Na₂S₁₂Zn₁₁ in P3̄m1 by r2SCAN+rVV10 → formation enthalpy -1.0 eV/atom
N₂₄P₇ReZn₁₆ in Cm by r2SCANh → formation enthalpy -0.5 eV/atom
Ba5Ti3O10(O2) in P4/nmm by r2SCAN+rVV10 → formation enthalpy -3.2 eV/atom
AgIn₁₁Se₃₆Si₁₂ in C2 by HSE06+D3 → formation enthalpy -0.6 eV/atom
CsNb₅O₁₃ in P2₁/m by DFT (r2SCAN) → formation enthalpy -2.8 eV/atom
CGeNb₂ MAX phase by DFT (r2SCAN) → formation enthalpy -0.6 eV/atom
F₁₅H₁₂In₂N₃Zn₅ in C2 by DFT (r2SCAN) → formation enthalpy -1.7 eV/atom
AsCuSe₂ in Cmc2₁ by r2SCAN+rVV10 → formation enthalpy -0.1 eV/atom; vs measured: AsCuSe2 (phase not stated): formation enthalpy -73.8 kJ/mol (298 K, EMF)
CLa₂Si in P2₁/m by DFT (r2SCAN) → formation enthalpy -0.4 eV/atom
CrNb₁₆Ni₇O₄₈ in C2 by r2SCAN+U → formation enthalpy -2.7 eV/atom
CdF₂H₆N₂ in C2 by r2SCAN+D4 → formation enthalpy -1.0 eV/atom
LiCaYMg3N4 in P1 by DFT (r2SCAN) → formation enthalpy -1.1 eV/atom
InMo₂O₄ in P6̄m2 by DFT (r2SCAN) → formation enthalpy -1.7 eV/atom
CaK₂Te₄Zr in P2/m by r2SCAN+rVV10 → formation enthalpy -1.4 eV/atom
PdSe in P4₂/mbc by DFT (r2SCAN) → formation enthalpy -0.4 eV/atom
B₂BaIr₂ in I4/mmm by DFT (r2SCAN) → formation enthalpy -0.6 eV/atom